Simulation summary

When the reaction In* + THF(g) → In(THF)* at a top In atom (originally bonded to 6 F) on InF3(01-12) (1.17 nm² cell) is calculated with r²SCAN+rVV10 (remark: not checked against measurements), the reaction energy of the ligand's uptake is -1.06 eV.

When the reaction Ti(Me2amd)2* + F* + H(Me2amd)(g) → Ti(Me2amd)3* + HF(g) (Me2amd = N,N'-dimethylacetamidinate) at a top Ti atom (originally bonded to 4 O and 2 F) on fluorinated anatase TiO2(101), with 10.3 F per nm² (1.16 nm² cell) is calculated with rev-vdW-DF2//r²SCAN+rVV10 (remark: not checked against measurements; a state may be metastable; crowded by its periodic images), the reaction energy of the ligand's uptake is 1.25 eV.

We ran ωB97M-V//r²SCAN+rVV10 on the reaction Zr(OiPr)3* + F* + iPrOH(g) → Zr(OiPr)4* + HF(g) at a top Zr atom (originally bonded to 6 F; already out on the surface, 6.4 Å from its lattice site) on F-covered monoclinic ZrO2(-111), 18.0 F atoms/nm² (1.33 nm² cell of a rebuilt version of the surface) (remark: not checked against measurements; includes a rearrangement of the surface; the surface has many rebuilt forms, and lower ones may exist; the surface is metastable, as it has a lower form) and found that its reaction energy of the ligand's uptake is 0.07 eV.